DFT results

We ran PBEsol on r2SCAN geometries on niobium impurity atoms dissolved in Al3Ru2 (space group I4/mmm) (rich limits from the elemental reference phases or the onset of spontaneous vacancy formation, neglecting secondary compound phases) (remark: the same calculation in r2SCAN missed its lab check; this route is in doubt) and found that its equilibrium activation energy Q for diffusion via Ru vacancies in the Ru-rich limit, measured from its lowest-energy site is 8.05 eV, its equilibrium activation energy Q for diffusion via Al vacancies in the Ru-rich limit, measured from its lowest-energy site is 3.14 eV, its equilibrium activation energy Q for diffusion via Ru vacancies in the Al-rich limit, measured from its lowest-energy site is 3.73 eV and its equilibrium activation energy Q for diffusion via Al vacancies in the Al-rich limit, measured from its lowest-energy site is 4.41 eV.